Simulation summary

We ran rev-vdW-DF2 on trigonal Al₃B₃N₄As₂ in P3m1 and found that its formation energy is -0.2 eV/atom.
We ran PET-OMat-S (machine-learned potential) on trigonal PdRu₄ in P3̄m1 and found that its formation energy is 0.0 eV/atom.
When tetragonal AlGaP₂ in P4̄m2 is calculated with rVV10, the bulk modulus is 79 GPa.
When monoclinic NbTaLaYO₈ in P2 is calculated with PBEsol, the volume is 13 Å³/atom.